Calculated properties

| Compound | Space group | Functional | Remark | Conduction-band effective mass [mₑ] |
|---|---|---|---|---|
| trigonal PdKO6Br | P312 | LDA | doubtful | 2.20 |
| orthorhombic Al4InSb5 | Imm2 | HSE06 | doubtful | 0.29 |
| Li2TlAsO4 | I-42m | LDA | - | 0.77 |
| rhombohedral TlLaS2 | R-3m | GGA-PBEsol | doubtful: two programs disagree under PBEsol | 1.07 |
| tetragonal Al2Se2Te | I41md | mBJ | - | 0.49 |
| orthorhombic ZnPb2S3 | Immm | r²SCAN | - | 0.25 |
| monoclinic Cd3MgTe2SSe | Pm | LDA | - | 0.10 |
| tetragonal GaAcBaO4 | I4mm | r2SCAN+D3(BJ) | - | 0.52 |
| orthorhombic VAg3S2Se2 | Cmm2 | r²SCAN | doubtful | 3.88 |
| rhombohedral Mg4STe3 | R3m | r²SCAN | - | 0.26 |
| orthorhombic In2ScN3 | Cmc21 | LDA | - | 0.22 |
| triclinic TiAg4GeS6 | P1 | GGA-PBEsol | doubtful | 1.31 |
| PbZnS2 | Pmn21 | r²SCAN | - | 0.49 |
| monoclinic In5Sb3As2 | C2 | HSE06 | doubtful: the gap is so narrow that the bands may be inverted | 0.02 |
| trigonal ScLa3S6 | P3m1 | r2SCAN+SOC | - | 1.87 |
| trigonal Be2Cd2STe3 | P3m1 | GGA-PBEsol | - | 0.16 |
| cubic ZnCdRb2F6 | Fm-3m | AM05 | - | 0.43 |
| CaAgSeCl | R-3m | r2SCAN+rVV10 | - | 0.37 |
| monoclinic La2Ba2O2S3 | C2/m | LDA | - | 0.70 |
| Sn3CdSSe3 | R3m | MS1 | doubtful: the gap is so narrow that the bands may be inverted | 0.23 |
| Tl2SnZn2Te4 | C2/m | r2SCAN+SOC | doubtful | 0.22 |
| trigonal ZnCd4MgSe6 | P3m1 | GLLB-SC | - | 0.13 |
| monoclinic InRbCs2F4 | P2/m | r²SCAN | - | 0.62 |
| tetragonal GaNaI4 | I-4 | GGA-PBEsol | - | 1.21 |